amorphous InGaZnO4 surface at a coverage of 6.9 OH per nm², surface Zn atom (bonded to 3 O, and to Cl of the adsorbate; 0.9 Å below the adsorbate-free surface's top heavy atom) beside intact adsorbed TaCl5, coverage 0.86 per nm² by PBEsol ΔSCF on r2SCAN+rVV10 geometries (remark: its lab check passed, but had no case like this; one small patch, and a learned potential made the glass; the surface is metastable, as it has a lower form; its calibration, in a metal, may not carry over; at best metastable, as a reacted form is lower; a bond of the surface opens) -> core-level Zn 2p3/2 binding energy (from the vacuum level of the adsorbate-free surface, calibrated to one measured line) 1026.18 eV